Within r²SCAN, the defect pair of aluminum and off-center fluorine, each replacing one molybdenum atom, in molybdenum (Mo) (space group Im-3m, no. 229) (108-site supercell, pair separation 1.91 Å, lattice-site separation 3.15 Å, 4 common host neighbors, F coordinated by 4 Mo) is found to have a shortest fluorine-molybdenum distance of 2.34 Å and a F off-site displacement of 1.41 Å.
Within r²SCAN, F_{i} migration in AlMo3 (space group Pm-3n, no. 223) (at the highest-energy saddle point for 3D diffusion, F coordinated by 3 Mo and 2 Al) is found to have a shortest fluorine-molybdenum distance of 2.07 Å, a shortest fluorine-aluminum distance of 2.22 Å, a distance between the F atom and the closest Mo site of the perfect lattice of 1.75 Å and a jump length of F of 1.35 Å.